DFT results

1. wurtzite gallium nitride, aluminum-on-gallium substitution next to interstitial nitrogen, charge 0, spin 1/2, about C1 symmetry, nucleus: Ga with 4 N at 1.89 to 1.94 Å, 2.78 Å from the atom with the most spin: HSE (remark: the isotropic part lacks core polarization) ⁶⁹Ga isotropic hyperfine coupling 92.1 MHz, dipolar hyperfine coupling T(⁶⁹Ga) (A∥ = A_iso + 2T) 13.0 MHz
2. IGZO (InGaZnO₄) (P2/m), missing indium atom, Ga and Zn ordered in rows, charge -2, spin 1/2, on the In site with 6 O at a mean 2.19 Å, about Cs symmetry, nucleus: Ga with 5 O at 1.86 to 2.21 Å, 4.62 Å from the atom with the most spin, mean of 2 alike: HSE (remark: the isotropic part lacks core polarization) ⁶⁹Ga isotropic hyperfine coupling -2.78 MHz, dipolar hyperfine coupling T(⁶⁹Ga) (A∥ = A_iso + 2T) 0.25 MHz
3. monoclinic gallium oxide, interstitial oxygen, charge -1, spin 1/2, about Ci symmetry, nucleus: Ga with 5 O at 1.86 to 2.00 Å, 2.0 Å from the atom with the most spin, mean of 2 alike: PBEsol on HSE06 geometries (remark: this charge is never the stable one; the isotropic part lacks core polarization) ⁶⁹Ga isotropic hyperfine coupling -66.0 MHz, dipolar hyperfine coupling T(⁶⁹Ga) (A∥ = A_iso + 2T) -0.77 MHz